Computed values

compound & space group & system & experimental value & functional & calculated VBM–CBM gap [eV] \\
\hline
Cu2ZnSiSSe3 & Cc & - & - & evGW0@r2SCAN & 1.40 \\
monoclinic C$_{6}$H$_{8}$O$_{5}$ & P2/c & pressurized to 3 GPa & - & HSE06+D3 & 3.67 \\
beta-O & R-3m & - & - & DD-r2SCANH & 10.40 \\
triclinic C$_{4}$H$_{10}$Se & P1 & +1.5% (010) biaxial strain & - & DD-r2SCANH & 6.61 \\
A15 trimolybdenum silicide & - & - & band gap 0 eV (a metal, no gap) & PBEsol & 0.00 \\
orthorhombic U$_{4}$B$_{3}$C$_{5}$ & Pmm2 & ε_[100] = +3.6%, uniaxial & - & SG4 & 0.00 \\
hexagonal Mg$_{7}$Pb & P-6m2 & - & - & HSE06 & 0.00 \\
monoclinic Ag$_{2}$CdSiS$_{3}$Te & Cm & +1.6% (001) biaxial strain & - & HSE03 & 1.29 \\
PbTi3O7 & P21/m & +3% uniaxial strain along [010], other dimensions held & - & B1WC & 3.33 \\
monoclinic C$_{6}$H$_{18}$BGaO & P2$_{1}$/c & pressurized to 2 GPa & - & r2SCAN+D3(BJ)-ATM & 6.29 \\
monoclinic NiAl$_{2}$S$_{4}$ & C2/m & - & - & HISS & 3.33 \\
hexagonal Ni$_{3}$Co & P6$_{3}$/mmc & +2.4% equibiaxial strain in (0001), other strain components zero & - & r²SCAN & 0.00 \\